{"formula": "4H-tin disulfide", "sg": "P6₃mc, no. 186", "case": "+3.6% shear strain between [0001] and [1-100]", "xc": "B3LYP", "calculated minimum direct band gap [eV]": 2.997, "lab value": "unstrained SnS2 (CdI2 type (C6), P-3m1): smallest direct gap 2.88 eV (direct transition, optical absorption)"}
{"formula": "ordered AgSn₀.₅Ge₀.₅Br₃", "sg": "R3, no. 146", "xc": "DFT-PBEsol", "cell volume per atom [Å³ per atom]": 28.8}
{"formula": "BaPdSb2", "sg": "Cmcm", "xc": "PBEsol+DMFT", "calculated energy band gap [eV]": 0.00}
{"formula": "Pd₂LaBaP₂", "sg": "P3̄m1, no. 164", "case": "at 3 GPa", "xc": "r2SCAN+SOC", "calculated energy band gap [eV]": 0.00}
{"formula": "Al₂NP", "sg": "P3m1, no. 156", "case": "at 1.5 GPa", "xc": "mBEEF", "cell volume per atom [Å³ per atom]": 14.7}
{"formula": "Li₂ZrY", "sg": "Fm3̄m, no. 225", "case": "on the lattice of YZrZn2", "xc": "DFT-PBEsol", "resistivity ρ at 300 K [uOhm cm]": 49.1}
{"formula": "cobalt monosilicide", "sg": "Pnma, no. 62", "xc": "r2SCAN-L", "D(E) averaged from about 0.2 eV below to about 0.2 eV above E_F [states/eV per atom]": 0.532}
{"formula": "LaLiTe₂", "sg": "P3̄m1, no. 164", "xc": "evGW0@r2SCAN", "calculated minimum direct band gap [eV]": 2.514}
{"formula": "Pt₃Fe₃Sb₂As", "sg": "P6̄, no. 174", "xc": "hybrid DFT (HSE06)", "net spin moment [Bohr magnetons per atom]": 0.98}
{"formula": "Ti₃C₂", "sg": "P3̄m1, no. 164", "xc": "DFT-PBEsol", "resistivity ρ at 300 K [uOhm cm]": 32.2}
{"formula": "ordered Sn₀.₂₅Si₀.₇₅", "sg": "R3̄m, no. 166", "case": "-1.5% biaxial strain in the (0001) plane", "xc": "DFT (r2SCAN)", "remark": "without LO-TO splitting", "highest Γ-point phonon frequency [cm^-1]": 493}
{"formula": "Ag₂SiSe₃", "sg": "P2₁/c, no. 14", "case": "-2.4% uniaxial strain along [010]", "xc": "LAK", "calculated energy band gap [eV]": 1.49}